Computed values

[r²SCAN+rVV10] lone Cu adatom on an Al-doped Cu(100) surface (1/4 of top-layer sites substituted) (remark: not checked against measurements; the added element's arrangement is assumed): hopping diffusion barrier in the easiest direction = 0.594 eV, barrier for exchange with a surface atom = 0.941 eV
[DFT (PBEsol)] single Pd adatom on a 1-ML pseudomorphic Pd film on Mo(110) (remark: not checked against measurements; the added element's arrangement is assumed): hopping diffusion barrier in the easiest direction = 0.364 eV
[r²SCAN+rVV10] a single W adatom on Ru(0001) with Si in a quarter of its top layer (remark: not checked against measurements; the slab's magnetism may be an artefact; the added element's arrangement is assumed): hopping diffusion barrier in the easiest direction = 0.635 eV, barrier for exchange with a surface atom = 0.692 eV